DFT results

With Boltzmann equation in the hybrid HSE06, with Sr's mass set to 24.3, we obtain for ZrSr6O8 (space group Fm-3m) (temperature: 600, mass of: Sr, mass: 24.3) a mean lattice thermal conductivity at 600 K by the Boltzmann equation in HSE06, with one element's mass changed of 3.13 W/(m K), a lattice thermal conductivity in its best direction at 600 K by the Boltzmann equation in HSE06, with one element's mass changed of 3.13 W/(m K), a lattice thermal conductivity in its worst direction at 600 K by the Boltzmann equation in HSE06, with one element's mass changed of 3.13 W/(m K), a ratio of the best direction's lattice thermal conductivity to the worst's at 600 K by the Boltzmann equation in HSE06, with one element's mass changed of 1.00, a mean lattice thermal conductivity with one isotope of each element at 600 K by the Boltzmann equation in HSE06, with one element's mass changed of 3.14 W/(m K) and a mean width of the phonons, as a share of their frequency, at 600 K by the Boltzmann equation in HSE06, with one element's mass changed of 4.92 %.
With Boltzmann equation in the hybrid HSE06, with Zr's mass set to 47.9, we obtain for ZrMg6O8 (space group Fm-3m) (temperature: 600, mass of: Zr, mass: 47.9) a mean lattice thermal conductivity at 600 K by the Boltzmann equation in HSE06, with one element's mass changed of 4.30 W/(m K), a lattice thermal conductivity in its best direction at 600 K by the Boltzmann equation in HSE06, with one element's mass changed of 4.30 W/(m K), a lattice thermal conductivity in its worst direction at 600 K by the Boltzmann equation in HSE06, with one element's mass changed of 4.30 W/(m K), a ratio of the best direction's lattice thermal conductivity to the worst's at 600 K by the Boltzmann equation in HSE06, with one element's mass changed of 1.00, a mean lattice thermal conductivity with one isotope of each element at 600 K by the Boltzmann equation in HSE06, with one element's mass changed of 4.32 W/(m K) and a mean width of the phonons, as a share of their frequency, at 600 K by the Boltzmann equation in HSE06, with one element's mass changed of 6.65 %.